First-principles data

| formula | symmetry | functional | formation enthalpy [eV atom⁻¹] |
|---|---|---|---|
| tetragonal NiAl3SiN5 | P4_2mc | DFT-r2SCAN | -1.16 |